Computed values

compound	symmetry	method	result
As2Te3	No. 11	r2SCAN+D3	exfoliation energy (E_exf) 21.8 meV/Å^2
Y2Se3	R-3m	r2SCAN+D4	exfoliation energy (E_exf) 11.8 meV/Å^2; exfoliation energy E_exf (dispersion term omitted) 3.33 meV/Å^2